formula; space group; functional; result
PbHgTe2; P3m1; HSE06@PBE; computed smallest direct gap 1.097 eV
NiAuSi4; P4/mmm; PBE; volume 15.8 Å³/atom